DFT results

compound  symmetry  case  functional  remark  result
previously bare (111) facet of bixbyite-phase In2O3 on which O atoms at an areal density of 3.4 nm⁻² have each been replaced with 2 Cl  -  reaction O(surface) + 2 HCl(g) → 2 Cl(surface) + H2O(g), 1.78 nm² surface cell  rev-vdW-DF2//r²SCAN+rVV10  not checked against measurements; a rebuilt layer, which a real surface needn't reach  avg. reaction energy, zero to current coverage -2.06 eV; average reaction energy from 1.7 per nm² to this coverage -1.40 eV
aqueous conversion of [Ru(C4H4O6)(H2O)4]⁺ (octahedral, doublet, ligand bound by 1 alcohol O and 1 carboxyl O, protonated at alcohol O and carboxyl O) to [Ru(C4H5O6)(OH)(H2O)4]⁺ (octahedral, doublet, ligand bound by 1 carboxyl O, protonated at alcohol O ×2 and carboxyl O)  -  balanced by liquid water; ligand, in any protonation state: L-tartrate  ωB97M-V/SMD//B3LYP-D4 with 12 explicit outer waters and a learned potential's vibrations  not checked against measurements; unsure by about 10 kJ/mol  standard Gibbs energy change at 25 °C 27.0 kJ/mol
aqueous-phase [Ni(HO2)2(H2O)4]  -  octahedral, triplet, ligand bound by 2 O, protonated at O ×2; ligand, in any protonation state: peroxide  B3LYP-D4/C-PCM with 12 explicit outer waters  -  dav(Ni–O_ligand) 2.063 angstrom; mean bond length ⟨Ni–Ow⟩ 2.123 angstrom; H-bond count with outer waters (solute as donor) 8; number of H-bonds accepted from outer-shell waters 8
2×1-reconstructed Si(100) with both atoms of each dimer terminated by one H apiece  -  (2,4-dimethylpentadienyl)(ethylcyclopentadienyl)ruthenium adsorbed, 1.18 nm² supercell  r²SCAN+rVV10  crowded by its periodic images  shortest distance from the molecule's Ru to the surface's H 2.92 angstrom
gas-phase reaction Pt(CH3)3Cp → Pt(CH3)2 + cyclo[CH(CH3)CHCHCHCH]  -  -  r²SCAN+rVV10//PBE0-D3(BJ)  the same calculation in ωB97M-V missed its lab check on main-group barriers  ΔH‡(298 K), single step 191.0 kJ/mol
amorphous In-Ga-Zn oxide (In:Ga:Zn = 3:1:2)  -  24 Zn atoms, defect-free, quenched sample 5  r2SCAN meta-GGA  not checked against measurements; a learned potential made the glass  average initial-state Zn 1s binding energy shift of the 20 atoms coordinated by 4 O, relative to the average over all Zn atoms 0.04 eV; average initial-state Zn 1s binding energy shift of the 3 atoms coordinated by 5 O, relative to the average over all Zn atoms -0.13 eV
vanadium aluminum carbide MAX phase  -  geometry optimized at the r²SCAN level  GGA-PBEsol  -  mean Fermi velocity vF 3.81 ×10⁵ m/s
tetragonal (P42/nmc) HfO2:La with La at a cation-site fraction of 6.25% and compensating V_O at an O-site fraction of 1.56%  -  epitaxial constraint: polar phase (111), biaxial strain +1%, orientation of lowest energy for this phase, 1 SQS, Hf30La2O63  GGA-PBEsol  not checked against measurements; the tetragonal cell is distorted, and is tetragonal only on average  short lattice constant of the pseudocubic cell 5.114 angstrom; intermediate pseudocubic lattice parameter 5.135 angstrom; longest pseudocubic lattice constant 5.168 angstrom
hydroxylated MgO(111), with 13.1 bridging OH per nm²  -  band of the O-H stretch of weakly hydrogen-bonded OH bonded to three Mg (one mode per cell) at the reacting site after the step O-H* + MoO2Cl2 → O-MoO2Cl* + HCl, cell area 0.9 nm²  rev-vdW-DF2  not checked against measurements; the product may have lower forms  integrated IR absorption intensity per cell, polarised along the surface normal 61 km/mol
clean TiN(100) surface after addition of 1.4 Cl/nm²  -  recoil ejection of Cl from the surface, outermost Cl atom with 1 Cl-Ti bond to the surface, 4.477 eV recoil along the outward surface normal, 0.71 nm² cell, 0 K, single trajectory  r²SCAN molecular dynamics  the fragment may still share charge with the slab where its flight was stopped  peak pull-back force F_max(Cl) 1.75 eV/Å; vertical distance risen by Cl at the point of strongest force 0.50 angstrom; θ_exit (from the surface normal, as the Cl comes clear) 0 deg; tangential kinetic energy of the chlorine atom as it breaks free of the surface 0.00 eV; substrate kinetic energy as the chlorine atom escapes from the surface 0.20 eV; maximum substrate atom displacement at the moment of Cl escape 0.14 angstrom
surface reaction CH3C(C)O(ads) + O(ads) → CH2C(C)O(ads) + OH(ads) on Mo(110)  -  -  optB88-vdW//rev-vdW-DF2  not checked against measurements  reaction energy relative to isolated adsorbed species, without coadsorbate interactions 0.91 eV
beta-gallium oxide  C2/m, monoclinic  As substituting for O, O site surrounded by 3 Ga atoms averaging 1.91 Å away, m_tot(q = +2) = 1 μB, m_tot(q = +1) = 0 μB, q = +1 not in its ground-state configuration  DD-r²SCAN  one charge is never the lowest (negative U); such barriers missed their lab check, and real ones can be far lower  classical activation energy for electron capture at charge +2, from the CC diagram 0.50 eV; ΔEb for e⁻ capture (Marcus), initial charge state +2 0.46 eV
amorphous HfO2 surface with an initial OH density of 6.7 nm⁻², after uptake of 0.8 HCl nm⁻²  -  1.20 nm² surface cell  r²SCAN+rVV10  a rebuilt layer, which a real surface needn't reach; one patch of a glass that a learned potential made  Bader charge state (average net charge) of newly added Cl attached to 1 Hf -0.76 e; ⟨d(Cl–Hf)⟩ for added Cl bonded to 1 Hf 2.610 angstrom
Si_3≡C• defect near the interface of SiO2 on the polar faces of 4H-SiC  -  0.8 Å into the 4H-SiC from interface 2, the C face, (000-1), of 4H-SiC against SiO2, total charge 0, reaction: among the atoms of C• + HCl, a step that breaks Cl-H and forms Si-Cl and O-H  HSE06 hybrid DFT  one path at one site in one model; not checked against measurements  energy of the reaction-path starting point relative to the neutral dangling bond and HCl at infinite separation 0.37 eV; final-state energy, EFS, with the bare neutral dangling bond and HCl in the gas phase as the energy zero 1.65 eV; asymptotic reaction energy (separated reactants to separated products) 2.86 eV
Mo substituting for Cu at the (101)[010] symmetric tilt grain boundary in θ-CuAl2  -  1.08 solute atoms per nm²  r²SCAN + Landauer transport  this method missed its lab check on pure metals' clean boundaries; a lower structure of the clean boundary exists; may not be converged  solute-induced increase in specific grain boundary resistance 0.283 fΩ m²; Sharvin-corrected specific resistance 0.952 fΩ m²; average reflection probability R 48.2 %; Landauer conductance divided by cross-sectional area 0.5063 ×10¹⁵ S/m²
hexagonal molybdenum ditelluride  -  Sn substituting for Te, μi = μi(pure element) for every species  r²SCAN+rVV10 with HSE06 band edges  not checked against measurements  midgap formation energy 2.05 eV; most stable charge state with the Fermi level at midgap 0.00 e
the gas-phase dissociation CF3C≡CH⁻ → CF2CCH⁻ + F  -  parent molecule: 3,3,3-trifluoropropyne  ωB97M-V//ωB97X-D3(BJ)  not checked against measurements; the ion is at best metastable  dissociation energy at 0 K 3.66 eV
BPSG dielectric containing three boron and two phosphorus atoms per 14 silicon atoms (represented by Si28B6P4O75)  -  one Ne atom, at rest in the lowest-energy site of one cell, centered 3.09 Å from the nearest atom of the pristine glass, shortest contact Ne–O 3.09 Å  r²SCAN+rVV10  the glass is a bond-switching model  neon partial charge from Bader analysis -0.01 e; maximum host-atom displacement 0.02 angstrom; distortion energy of the glass matrix 0.00 eV
OH-terminated amorphous SiO2 (4.1 OH nm⁻²)  -  surface O atom (bonded to Si, and to C of the adsorbate; 2.3 Å below the adsorbate-free surface's top heavy atom) beside reacted CO2 (inserted into a surface Si-O bond), 0.69 nm⁻² coverage  r²SCAN on r²SCAN+rVV10 geometries  one small patch, and a learned potential made the glass; the surface is metastable, as it has a lower form; other products may be lower  ground-state Bader charge of O -1.38 e; final-state Bader charge of O, including the core-hole charge -0.78 e
ZrO2 with the monoclinic P21/c crystal structure  -  film constrained in plane to the (101) net of the polar phase, biaxially strained by +3%, in its own energetically favored orientation  GGA-PBEsol  not checked against measurements  short lattice constant of the pseudocubic cell 5.017 angstrom; intermediate pseudocubic lattice parameter 5.140 angstrom; longest pseudocubic lattice constant 5.202 angstrom
Ge(100)-2×1 covered by OH and H (one each per dimer), same-side OH arrangement along the dimer row  -  reaction O-H* + WF6 → O-WF5* + HF (first ligand exchange), 1.28 nm² surface cell  HSE06-D3(BJ)//r²SCAN+rVV10  r2SCAN+rVV10 missed its lab check on barriers  activation energy from the adsorbed state 0.81 eV; saddle-point energy relative to the separated reactants 0.00 eV; reverse activation energy from the adsorbed products 1.40 eV; overall activation energy, largest rise from any state to a later one, with desorption included 0.81 eV
a-InGaZnO4 at a low density of 5.53 g/cm³  -  In atom (bonded to 5 O at 2.07 to 2.49 Å), quenched structure 7, no defects  r2SCAN meta-GGA  such values missed their lab check, which had only other elements; a learned potential made the glass  quadrupole coupling constant C_Q of ¹¹⁵In 150 MHz; EFG asymmetry parameter η 0.27
wurtzite-structure AlN with 50% of its cation sites occupied by Sc  -  (0001) film, biaxial strain ε = +1%, one quasi-random cation arrangement in an Al24Sc24N48 cell  r2SCAN meta-GGA  not checked against measurements  a 3.410 angstrom; cell length c 4.774 angstrom
the aqueous cleavage of the Si-O bond of Si(OSiH3)2(SiH3)-OSiH3 (a cluster model of silicon's native oxide) by water  -  3 further explicit waters, in pure water, associative path  ωB97M-V/C-PCM//B3LYP-D4  this method missed its lab check; the change with temperature is unreliable  log₁₀(k_TST/s⁻¹) per bond (pure H₂O, 80 °C) -4.8; log₁₀(k_TST/s⁻¹) per bond (pure H₂O, 160 °C) -3.5